Q: What does HSE06-D3(BJ) on r2SCAN+rVV10 geometries give for a bilayer of MoSiGeN4 (N-Si-N-Mo-N-Ge-N from the bottom) on MoSi2N4 midway between AbBcBbA BcCaCcB and AbBcBbA CaAbAaC stacking (stacking sequence read from the bottom up, capital letters denote anions, lattice-matched by strain) (remark: not checked against measurements; sensitive to the layer spacing, which this method didn't relax)?
A: The energy relative to AbBcBbA BcCaCcB stacking is 18.19 meV per unit cell.